Ca2La4O2Sb3 [I4/mmm, No. 139] by r2SCAN+rVV10 → real relative permittivity (n² − k²) at 633 nm 5.8, imaginary part of the dielectric function at 633 nm 3.6